Computed values

Crystal & Symmetry & Case & Theory & Remark & Energy of formation [eV] \\
\hline
TiMnIrGe & F-43m & neutral Ge-on-Ir antisite, 32-atom cell, from the pure elements & HSE06 & doubtful: it includes the strain energy of another functional's geometry & 5.19 \\
Au1 La2 Ni4 Sb3 & P-4m2 & Sb_i (q = 0) center, supercell size: 30 atoms, reference: pure elements & vdW-DF2 & doubtful: it includes the strain energy of another functional's geometry & 4.80 \\
As3 La8 N1 P3 & R-3m & Vac_La (q = 0) center (5-fold site), supercell size: 30 atoms, reference: pure elements & r2SCAN & - & 3.27 \\
Pd9 Ta1 Zn2 & P4/mmm & Vac_Zn (q = 0) center, supercell size: 48 atoms, reference: pure elements & HSE06 & doubtful: it includes the strain energy of another functional's geometry & 3.01 \\
As2 B4 P1 Sb1 & Pmm2 & Vac_As (q = 0) center (site 1 of 2), supercell size: 32 atoms, reference: pure elements & HSE06 & doubtful: it includes the strain energy of another functional's geometry & 6.30 \\
B1 Se4 Y5 & I4/m & Se_B (q = 0) center, supercell size: 40 atoms, reference: pure elements & OFR2 & doubtful: it includes the strain energy of another functional's geometry & -2.71 \\
ordered In0.125Ga0.875P & Amm2 & In_Ga (q = 0) center (site 4 of 4), supercell size: 32 atoms, reference: pure elements & LDA & doubtful: it includes the strain energy of another functional's geometry & 0.53 \\
Cd2 Hg5 Te7 & I-4m2 & Vac_Hg (q = 0) center (site 3 of 3), supercell size: 28 atoms, reference: pure elements & TM & doubtful: it includes the strain energy of another functional's geometry & 1.58 \\
LaFeAl2O6 & R3 & neutral Al vacancy (site 2 of 2), 40-atom cell, from the pure elements & optB88-vdW & not the ground state; doubtful: it includes the strain energy of another functional's geometry & 9.59 \\
Ga7 Pd1 Y2 & P4mm & Vac_Ga (q = 0) center (site 1 of 5), supercell size: 30 atoms, reference: pure elements & r²SCAN+D3(BJ)-ATM & doubtful: it includes the strain energy of another functional's geometry & 1.14 \\
Fe3 Ta1 V2 & P4/mmm & Va_V (q = 0) center, supercell size: 24 atoms, reference: pure elements & r²SCAN-L & doubtful: it includes the strain energy of another functional's geometry & 2.66 \\
Ag5 Ir1 Sc6 & C2/m & Sc_Ag (q = 0) center (site 2 of 3), supercell size: 36 atoms, reference: pure elements & HSE06 & doubtful: it includes the strain energy of another functional's geometry & 1.32 \\
Cu2 Hg1 S2 Sn1 Te2 & C2 & Cu_i (q = 0) center, supercell size: 32 atoms, reference: pure elements & SevenNet-0 (machine-learned potential) & - & 0.62 \\
C1 Hf2 N2 Nb2 & Imm2 & Vac_N (q = 0) center (site 1 of 2), supercell size: 35 atoms, reference: pure elements & HSE06 & doubtful: it includes the strain energy of another functional's geometry & 2.61 \\
In3Ga5As8 & Pm & neutral Ga-on-In antisite (site 3 of 3), 32-atom cell, from the pure elements & LDA & doubtful: it includes the strain energy of another functional's geometry & -0.10 \\
Pd4In3Al & P4/mmm & neutral Pd-on-In antisite (next to 1 Al, 5 In and 8 Pd), 32-atom cell, from the pure elements & HSE06 & doubtful: it includes the strain energy of another functional's geometry & 0.24 \\